Calculated properties

* cubic Y2O3, interstitial O adjacent to an Al dopant on an Y site (O_i–Al_Y), charge +1, spin 1/2, on the Y site with 6 O at a mean 2.28 Å, about C1 symmetry, nucleus: Y with 6 O at 2.22 to 2.36 Å, 2.32 Å from the atom with the most spin: HSE06 (remark: this charge is never the stable one; the isotropic part lacks core polarization) isotropic ⁸⁹Y hyperfine coupling a 5.58 MHz, axial ⁸⁹Y hyperfine coupling b (A∥ = a + 2b) 0.15 MHz